Simulation summary

[Boltzmann equation in r2SCAN+rVV10] anorpiment (As₂S₃): proportion of κL due to wave-like phonon tunnelling at 300 K (Boltzmann equation, r2SCAN) = 8.57 %, max/min LTC anisotropy at 300 K (DFT-r2SCAN + BTE) = 3.03, lowest directional κL at 300 K (r2SCAN, phonon BTE) = 0.67 W m⁻¹ K⁻¹, average frequency-normalised phonon linewidth at 300 K (Boltzmann transport, r2SCAN) = 1.59 %, κl,avg (300 K, phonon BTE, r2SCAN) = 1.45 W m⁻¹ K⁻¹ [measured: As2S3 (amorphous): thermal conductivity = 0.16 W/(m K) (283 K)]
[Boltzmann equation in r2SCAN] wolframite-type ScNbO4 [P2/c]: proportion of κL due to wave-like phonon tunnelling at 300 K (Boltzmann equation, r2SCAN) = 6.06 %, max/min LTC anisotropy at 300 K (DFT-r2SCAN + BTE) = 1.83, lattice thermal conductivity along the least conductive direction at 300 K (r2SCAN) = 5.69 W m⁻¹ K⁻¹, average frequency-normalised phonon linewidth at 300 K (Boltzmann transport, r2SCAN) = 1.87 %, κl,avg (300 K, phonon BTE, r2SCAN) = 8.31 W m⁻¹ K⁻¹